First-principles data

crystal, symmetry, case, theory, remark, result
SnFe2Mn, P4/mmm, -, HSE06, -, largest single-site spin moment (m_max) 4.087 μ_B
SnVTa2Se8, P3m1, -1% axial strain in the [11-20] direction, HSE06, -, largest single-site spin moment (m_max) 1.705 μ_B
MnKRbF6, F-43m, ↑↑ spin arrangement, r2SCAN, -, largest single-site spin moment (m_max) 2.780 μ_B
Cs2FeBrF6, I4/mmm, spins alternating (001) planes, mTASK, -, largest single-site spin moment (m_max) 4.379 μ_B
UNaKCl6, Cm, -, N12-SX, -, largest single-site spin moment (m_max) 1.985 μ_B
CrAgP2S6, P2/c, +1.2% axial strain in the [001] direction, rev-vdW-DF2, not the ground state, "largest single-site spin moment (m_max) 2.815 μ_B; strain energy 0.756 meV/atom; σ (uniaxial, tension positive) 1.085 GPa"
FeKF6, R-3, -, PBEsol+SOC, -, largest single-site spin moment (m_max) 2.298 μ_B; highest atom-resolved orbital moment mL in absolute value 0.005 μ_B
SrCrO2, P4/mmm, "+2% biaxial strain in the (100) plane, other dimensions held", PBEsol, -, largest single-site spin moment (m_max) 2.905 μ_B; strain energy 7.963 meV/atom; direction-averaged in-plane stress σip (positive for tension) 4.970 GPa
TaCrSr2O6, P4/mbm, -, LAK, not the ground state, largest single-site spin moment (m_max) 2.763 μ_B
ZnMnF4, C2/c, -, r2SCAN50, -, largest single-site spin moment (m_max) 4.522 μ_B; total energy with respect to the P-1 structure 47.24 meV/atom
Gd3SbO3, C2/m, under 20 GPa pressure, HISS, not the ground state, largest single-site spin moment (m_max) 6.892 μ_B
MnBiF6, R-3, at the lattice parameters of BiRuF6, HSE06, -, largest single-site spin moment (m_max) 3.755 μ_B